Simulation summary

rupture of the Si–N linkage of Si(NHSiH₃)F₂–NHSiH₃ (a molecular model of silicon nitride) by HF and H₃O⁺ acting together in water, associative mechanism, 3 additional explicit waters, preformed etchant complex at 1 mol/L
functional: ωB97M-V/SMD//B3LYP-D4
remark: this method missed its lab check; ωB97M-V's Si-N barriers are far below those from measured etch rates
electronic part (gas phase) of the Gibbs activation barrier at 25 °C: 98.1 kJ mol⁻¹
continuum solvation contribution to ΔG‡ at 25 °C: -32.5 kJ mol⁻¹
ZPE correction to the activation free energy at 25 °C: -9.1 kJ mol⁻¹
ΔH_therm contribution to ΔG‡(25 °C): 0.9 kJ mol⁻¹
entropic component of the activation free energy (−TΔS, 25 °C): -4.2 kJ mol⁻¹

Ag [Fm3̄m, #225], interstitial O, lowest-energy site, O coordinated by 6 Ag, relative to gas-phase O₂
functional: r2SCAN+rVV10 on rescaled r2SCAN geometries
remark: the same calculation in r2SCAN missed its lab check on heats of solution
solution energy without ZPE correction: 0.01 eV
impurity solution energy after r2SCAN zero-point correction: 0.02 eV